According to HSE06 ΔSCF on r2SCAN+rVV10 geometries, a Cl atom (in Cl3Si; bonded to Si) of reacted SiCl4 (split into Cl3Si (on O and Zr) and Cl (on Zr)) on bare monoclinic ZrO2(-111) (coverage 0.75 per nm²) (remark: its lab check passed, but had no case like this; other products may be lower) has a Cl 2p3/2 binding energy (referenced to the vacuum level of the adsorbate-free surface, calibrated to one measured line) of 205.70 eV. At the RPBE ΔSCF on r2SCAN+rVV10 geometries level, a Cl atom (bonded to 3 Co of the surface) of reacted SiHCl3 (split into Cl2Si (on Co), H (on Co) and Cl (on Co)) on clean Co(0001) surface (surface concentration Γ = 1.19 nm⁻²) (remark: its lab check passed, but had no case like this; other products may be lower) shows a binding energy of the Cl 2p3/2 photoemission line (zero at the Fermi level, calibrated using one measured line) of 198.65 eV. According to PBEsol ΔSCF on r2SCAN+rVV10 geometries, a Cl atom (in Cl3MoO; bonded to Mo, and to Ir of the surface; Cl-Mo 2.51 Å, Cl-surface Ir 2.40 Å) of reacted MoOCl4 (split into Cl3MoO (on Ir) and Cl (on Ir)) on clean Ir(111) surface (surface concentration Γ = 0.98 nm⁻²) (remark: its lab check passed, but had no case like this; other products may be lower) has a binding energy of the Cl 2p3/2 photoemission line (zero at the Fermi level, calibrated using one measured line) of 198.31 eV. According to RPBE ΔSCF on r2SCAN+rVV10 geometries, a Cl atom (bonded to Mo, and to 2 Ru of the surface; one of 2 alike) of intact adsorbed MoO2Cl2 on bare Ru(0001) (coverage 0.99 per nm²) (remark: its lab check passed, but had no case like this; partly dissociated, with a bond stretched by over 18%; at best metastable, as a reacted form is lower) has a binding energy of the Cl 2p3/2 photoemission line (zero at the Fermi level, calibrated using one measured line) of 198.78 eV. At the HSE06 ΔSCF on r2SCAN+rVV10 geometries level, a Cl atom (in C2H5Cl3Mo; bonded to Mo; one of 2 alike) of the adsorbed product of the step O-MoCl4* + BEt3 → O-MoEtCl3* + BEt2Cl (earlier: MoCl5 binds at O-H and loses Cl as HCl) on OH-terminated α-cristobalite SiO2(101) bearing 4.9 single Si–OH groups per square nanometer (surface concentration Γ = 0.61 nm⁻²) (remark: its lab check passed, but had no case like this; the product may have lower forms) shows a Cl 2p3/2 binding energy (referenced to the vacuum level of the adsorbate-free surface, calibrated to one measured line) of 204.84 eV. At the PBEsol ΔSCF on r2SCAN+rVV10 geometries level, a Cl atom (bonded to Ti of the surface) of reacted Si(nPr)Cl3 (split into C3H7Cl2Si (on Ti) and Cl (on Ti)) on bare TiN(100) surface (surface concentration Γ = 0.86 nm⁻²) (remark: its lab check passed, but had no case like this; other products may be lower) shows a binding energy of the Cl 2p3/2 photoemission line (zero at the Fermi level, calibrated using one measured line) of 198.05 eV. At the HSE06 ΔSCF on r2SCAN+rVV10 geometries level, a Cl atom (bonded to Si; accepting an H bond from O; one of 2 alike) of intact adsorbed Si(nPr)Cl3 on amorphous Al2O3 with 7.2 OH per nm² (coverage 0.90 per nm²) (remark: its lab check passed, but had no case like this; one small patch, and a learned potential made the glass; the surface is metastable, as it has a lower form; at best metastable, as a reacted form is lower; a bond of the surface opens) shows a Cl 2p3/2 binding energy (referenced to the vacuum level of the adsorbate-free surface, calibrated to one measured line) of 203.50 eV. At the PBEsol ΔSCF on r2SCAN+rVV10 geometries level, a Cl atom (bonded to Al of the surface) of the adsorbed product of the step MoCl5 → MoCl4* + Cl* on bare Al(111) (coverage 0.91 per nm²) (remark: its lab check passed, but had no case like this; the product may have lower forms) shows a binding energy of the Cl 2p3/2 photoemission line (zero at the Fermi level, calibrated using one measured line) of 198.09 eV. According to HSE06 ΔSCF on r2SCAN+rVV10 geometries, a Cl atom (in Cl4Ta; bonded to Ta, and to Si of the surface) of reacted TaCl5 (split into Cl4Ta (on Si) and Cl (on Si)) on bare Si(100) p(2×2) surface with tilted dimers (surface concentration Γ = 0.85 nm⁻²) (remark: its lab check passed, but had no case like this; other products may be lower) has a Cl 2p3/2 binding energy (referenced to the vacuum level of the adsorbate-free surface, calibrated to one measured line) of 204.65 eV. At the RPBE ΔSCF on r2SCAN+rVV10 geometries level, a Cl atom (in Cl4Mo; bonded to Mo, and to 2 Cu of the surface; one of 2 alike) of the adsorbed product of the step MoCl5 → MoCl4* + Cl* on clean Cu(111) surface (surface concentration Γ = 1.14 nm⁻²) (remark: its lab check passed, but had no case like this; the product may have lower forms) shows a binding energy of the Cl 2p3/2 photoemission line (zero at the Fermi level, calibrated using one measured line) of 198.52 eV. According to RPBE ΔSCF on r2SCAN+rVV10 geometries, a Cl atom (bonded to Al and 2 Ni of the surface) of reacted SOCl2 (split into OS (on Al and Ni) and 2 × Cl (on Al and Ni)) on bare NiAl(110) surface (surface concentration Γ = 1.08 nm⁻²) (remark: its lab check passed, but had no case like this; other products may be lower) has a binding energy of the Cl 2p3/2 photoemission line (zero at the Fermi level, calibrated using one measured line) of 198.89 eV. According to PBEsol ΔSCF on r2SCAN+rVV10 geometries, a Cl atom (in Cl3Hf; bonded to Hf, and to Si of the surface; one of 2 alike) of reacted HfCl4 (split into Cl3Hf (on Co and Si) and Cl (on Co and Si)) on pristine CoSi2(111) terminated by a complete Si–Co–Si triple layer (surface concentration Γ = 0.91 nm⁻²) (remark: its lab check passed, but had no case like this; other products may be lower) has a binding energy of the Cl 2p3/2 photoemission line (zero at the Fermi level, calibrated using one measured line) of 198.85 eV.